Calculated properties

Q: What does DFT-PBEsol give for the (10-10) surface of PdNi (space group R-3m) (4.6 Å film)?
A: The mean distance to the nearest neighbour is 2.427 Å, the distance between the film's outermost nuclei is 3.460 Å and the shortest distance between two atoms is 2.364 Å.

Task: estimate the hybrid DFT (HSE06) result for an ultrathin sheet of ordered Hf0.75Ti0.25S2.
Answer: computed band gap 1.68 eV

Q: What does DFT-PBE give for neutral Ga(i) in ordered Ga0.5In0.5As0.5Sb0.5 (space group R3m) (28-atom cell, from the pure elements) (remark: doubtful)?
A: The formation energy is 1.25 eV.

Task: estimate the DFT-PBE result for a (001)-oriented film of nickel monosilicide (NiSi) (about 11 Å thick, with Ge for the outermost Si).
Answer: work function 4.45 eV

Task: estimate the PBE+D3(BJ) result for neutral Va(Al) in ordered Ga0.5Al0.5N (space group P3m1) (36-atom cell, from the pure elements) (remark: doubtful: it includes the strain energy of another functional's geometry).
Answer: formation energy 9.43 eV

Task: estimate the DFT (r2SCAN) result for LaTiGe2(0 0 1) (space group Cmcm) (6.2 Å film) (remark: doubtful: it includes the strain energy of another functional's geometry).
Answer: surface energy 1.39 J/m²

Q: What does DFT (LDA) give for VTiCN(11-20) (space group R3m) (4.4 Å film)?
A: The density of states within about 0.2 eV of the Fermi level is 0.506 states/eV per atom.

Task: estimate the DFT-PBE result for neutral Va(Ru) (site 1 of 5) in Ru5Pt3 (space group Pmm2) (32-atom cell).
Answer: density of states within about 0.4 eV of the Fermi level 1.202 states/eV per atom